DFT results

Task: estimate the r²SCAN on HSE06 geometries result for a fluorine substitutional on oxygen complexed with an yttrium substitutional on hafnium in HfZrO4 (hafnium zirconium oxide) (Pc) (polar orthorhombic phase, Hf and Zr in alternate (001) planes, charge -1, spin 1/2, on the O site with 1 Hf and 2 Zr at a mean 2.11 Å, about C1 symmetry, nucleus: Zr with 6 O at 2.11 to 2.39 Å and 1 F at 2.18 Å, with the most spin) (remark: not checked against measurements; this charge is never the stable one).
Answer: C_Q(⁹¹Zr) 21.2 MHz

Task: estimate the r²SCAN on HSE06 geometries result for a chlorine substitutional on oxygen complexed with a scandium substitutional on zirconium in monoclinic ZrO2 (P21/c) (charge -1, spin 1/2, on the O site with 3 Zr at a mean 2.09 Å, about C1 symmetry, nucleus: Zr with 7 O at 2.05 to 2.30 Å, 5.6 Å from the atom with the most spin) (remark: not checked against measurements).
Answer: C_Q(⁹¹Zr) -25.4 MHz